DFT results

r²SCAN gives the (211) surface of YFe4Ge2 (P42/mnm) a γ$_{surf}$ of 1.58 J/m^2.

r²SCAN gives Ti3NbIn2C2 (P3m1) a formation energy of -0.74 eV/atom.